Sr4Cu2MgTe2Se2F4 in P-4m2, tetragonal
functional: HSE06 hybrid DFT
theoretical E_gap: 2.11 eV